Crystal, System, Functional, Remark, log10(k_rev/s⁻¹) at 400 °C, log10 of the reaction probability at 400 °C
bare W(110), "reaction MoCl5 → MoCl4* + Cl* at a full inhibitor layer of octylphosphonic acid (bound by OctPO3H2 → PC8H18O3* + ½ H2; 5.4 per nm²), less one molecule per cell,, 1.48 nm² cell, gas at 10 Pa", transition-state theory on optB88-vdW//r²SCAN+rVV10, "not checked against measurements; an inhibitor lifts off the surface, over an unknown barrier; from a constrained structure, not a true saddle; includes a rearrangement of the surface; other bonds change too; the inhibitors move aside, over an unknown barrier; the reference layer relaxed to a lower form; the top may be a constrained point on the way into the layer; the top may be too high; with estimated vibrations", -8.5, -5.2